Simulation summary

At the DFT-PBEsol level, FrCs2ScF6 (I4/m) shows a max. Γ phonon freq. (computed cell) of 482.6 cm^-1.
At the GW (G₀W₀@HSE06) level, Al4NAs2Sb (I-4) shows a calculated Eg (direct) of 1.147 eV.
At the r²SCAN+SOC level, SnGe2 (Imm2) shows a near-Fermi-level density of states (DOS, window half-width ≈ 0.2 eV) of 0.020 states/eV per atom.
According to DFT-PBEsol, WSn2 (I4/mcm) has a near-Fermi-level density of states (DOS, window half-width ≈ 0.2 eV) of 0.464 states/eV per atom, a shear modulus (VRH average) of 86.83 GPa, a Young's modulus E in the Hill approximation of 215.7 GPa, an elastic stiffness c11 of 256.7 GPa, an elastic stiffness c12 of 65.05 GPa and an elastic stiffness c13 of 78.59 GPa.
According to DFT-HSE06, IrSnSe (P21/c) has a formation energy from the elements of -0.5 eV atom⁻¹.
According to DFT-HSE06, HfRhPtPd (Pmmm) (remark: doubtful: it includes the strain energy of another functional's geometry) has a formation energy from the elements of -1.1 eV atom⁻¹.
According to DFT-HSE06, BaAu2O4 (I41/a) (uniaxially strained by +2.4% along [001]) has a calculated energy gap of 2.9 eV.
At the MACE-MPA-0 (machine-learned potential) level, Y2SiGeO7 (P21/m) shows a compression modulus of 103 GPa.
According to PET-OMat-S (machine-learned potential), ordered TiPdZnIn0.5Al0.5 (P-4m2) has a volume of 16 Å³/atom.
At the r²SCAN+D3(BJ) level, CuAl4GaO8 (R3m) shows a calculated Eg (direct) of 0.945 eV.
At the DFT-r2SCAN level, ordered GeS0.2Se0.6Te0.2 (R3m) (under an applied pressure of 1.5 GPa) (remark: without LO-TO splitting) shows a highest Γ-point phonon frequency of 253 cm^-1.
At the r²SCAN+D3(BJ) level, SnTeS4 (C2/m) (remark: without LO-TO splitting) shows a highest Γ-point phonon frequency of 329 cm^-1.
According to DFT-HSE06, RuIrNiAl3 (P3m1) has a near-Fermi-level density of states (DOS, window half-width ≈ 0.2 eV) of 0.310 states/eV per atom.
At the WC level, Ag2CuSbS4 (I-42m) shows a minimum optical phonon frequency ω_min at the Γ point (imaginary modes negative) of 37.72 cm^-1.
At the DFT-PBEsol level, In3Ir2Ag (P4/mmm) shows a compression modulus of 137 GPa.
At the mBEEF level, ZrZnAg (I4mm) shows a volume of 18 Å³/atom.